First-principles data

r2SCAN meta-GGA run on RbKS (#62) finished: net moment = 0.00 μB per atom